DFT results

Crystal & Space group & Functional & Transverse sound velocity v_t of the polycrystalline aggregate [km/s] & Elastic-constant Debye temperature T_D [K] \\
\hline
SnSi₃Ge₄ & P4̄3m & LDA & 3.395 & 398.5 \\